r²SCAN+SOC predicts that a neutral Cu-site vacancy (site 4 of 4) in Cu$_{8}$YMg$_{3}$ in Cm, monoclinic (supercell of 36 atoms) has a DOS near E$_{F}$ (about ±0.4 eV) of 0.441 states/eV per atom.
rev-vdW-DF2 predicts that Bi substituting for Mo in Al$_{5}$Mo in R$\bar{3}$c, rhombohedral (sublattice concentration 1/8) has a DOS near E$_{F}$ (about ±0.4 eV) of 0.359 states/eV per atom.
HSE06 gives a neutral Mn-on-Y antisite defect in MnYBaS$_{4}$ in P2$_{1}$/m, monoclinic (supercell of 28 atoms) a DOS near E$_{F}$ (about ±0.4 eV) of 0.121 states/eV per atom, a spin polarization near the Fermi level of 86.60 %, a total spin magnetic moment of the cell of 20 μB and a maximum local spin moment of 4.378 μB.
r²SCAN predicts that Zn substituting for Ni (next to 4 Co and 8 Ni) in CuNi$_{6}$Co in P4/mmm, tetragonal (sublattice concentration 1/24) has a DOS near E$_{F}$ (about ±0.4 eV) of 0.984 states/eV per atom, a spin polarization near the Fermi level of -69.03 %, a total spin magnetic moment of the cell of 22.43 μB and a maximum local spin moment of 2.074 μB.
r²SCAN gives inverse Heusler CoFe$_{2}$Ge a DOS near E$_{F}$ (about ±0.4 eV) of 0.615 states/eV per atom, a spin polarization near the Fermi level of -37.17 % and a maximum local spin moment of 2.856 μB.
LDA gives a neutral As-on-Ti antisite defect in a sheet of Ti$_{2}$SiAsTe$_{2}$ (supercell of 24 atoms) a DOS near E$_{F}$ (about ±0.4 eV) of 0.384 states/eV per atom.
rMS-RPBEl predicts that a neutral C interstitial in BaPd2P in I41/amd (32-atom cell) has a DOS near E$_{F}$ (about ±0.4 eV) of 0.309 states/eV per atom.
PBEsol gives Ir substituting for Ru (site 1 of 2) in Ru$_{3}$Hf$_{5}$ in P4/mmm, tetragonal (sublattice concentration 1/12) a DOS near E$_{F}$ (about ±0.4 eV) of 0.694 states/eV per atom.
HSE06 predicts that a neutral P self-interstitial in Pt$_{3}$RuLa$_{2}$P$_{4}$ in P$\bar{4}$m2, tetragonal (supercell of 30 atoms) has a DOS near E$_{F}$ (about ±0.4 eV) of 0.248 states/eV per atom.
r²SCAN-L predicts that a neutral Cu-on-Si antisite defect in Cu$_{2}$LuSi$_{2}$ in I4/mmm, tetragonal (supercell of 25 atoms) has a DOS near E$_{F}$ (about ±0.4 eV) of 0.282 states/eV per atom.
r²SCAN gives Al substituting for Si in Sc$_{3}$Si$_{2}$ in P4/mbm, tetragonal (sublattice concentration 1/12) a DOS near E$_{F}$ (about ±0.4 eV) of 0.845 states/eV per atom.
r²SCAN+SOC gives Bi substituting for Ta in Pd$_{2}$Ta in Immm, orthorhombic (sublattice concentration 1/9) a DOS near E$_{F}$ (about ±0.4 eV) of 0.579 states/eV per atom.
PBEsol predicts that As substituting for Sb in YGa2Sb in P4/mmm (1 in 8) has a DOS near E$_{F}$ (about ±0.4 eV) of 0.370 states/eV per atom.
PBEsol predicts that Sn substituting for Ga (next to 8 Ga and 4 Mg) in AlGa$_{6}$Mg in P4/mmm, tetragonal (16.7% Sn doping) has a DOS near E$_{F}$ (about ±0.4 eV) of 0.389 states/eV per atom.
r²SCAN predicts that P substituting for N (next to 3 Sc and 3 Zr) in Zr$_{3}$Sc$_{5}$N$_{8}$ in R$\bar{3}$m, rhombohedral (sublattice concentration 1/16) has a DOS near E$_{F}$ (about ±0.4 eV) of 0.203 states/eV per atom.
LDA predicts that the neutral point defect Zr_Rh in Mo1 Rh1 Zr2 in Fm-3m, cubic (32-atom supercell) (remark: doubtful) has a DOS near E$_{F}$ (about ±0.4 eV) of 0.738 states/eV per atom.
HISS gives CrHf$_{2}$Si$_{2}$ in P4/mbm, tetragonal a DOS near E$_{F}$ (about ±0.4 eV) of 0.274 states/eV per atom.
HSE06 predicts that PdPtSi in P4/nmm, tetragonal has a DOS near E$_{F}$ (about ±0.4 eV) of 0.160 states/eV per atom.
HSE06 predicts that Ca3Ag2Zn7 in C2/m has a DOS near E$_{F}$ (about ±0.4 eV) of 0.378 states/eV per atom.
PBEsol predicts that Ti$_{2}$Zr$_{3}$O$_{5}$ in C2/m, monoclinic (remark: doubtful: the average over energy may be far from the value at the Fermi level itself, and can even change the other way) has a DOS near E$_{F}$ (about ±0.4 eV) of 0.442 states/eV per atom.
PBEsol gives As substituting for Se in a sheet of GeSSe (5.56% As doping) a DOS near E$_{F}$ (about ±0.4 eV) of 0.254 states/eV per atom.
r²SCAN predicts that a neutral O-site vacancy (site 2 of 2) in Ta$_{5}$BaO$_{8}$ in P4/m, tetragonal (supercell of 28 atoms) has a DOS near E$_{F}$ (about ±0.4 eV) of 0.162 states/eV per atom.
OFR2 predicts that a neutral In-site vacancy (site 2 of 2) in In$_{3}$Pt$_{12}$Ti in P4/mmm, tetragonal (supercell of 32 atoms) has a DOS near E$_{F}$ (about ±0.4 eV) of 0.701 states/eV per atom.
PBEsol predicts that InZnScLa in P4$_{2}$/mmc, tetragonal has a DOS near E$_{F}$ (about ±0.4 eV) of 0.910 states/eV per atom, a G$_{VRH}$ of 16.62 GPa, a Hill-averaged Young's modulus of 45.53 GPa, an elastic constant C$_{11}$ of 110.1 GPa, an elastic constant C$_{12}$ of 19.66 GPa and an elastic constant C$_{13}$ of 50.66 GPa.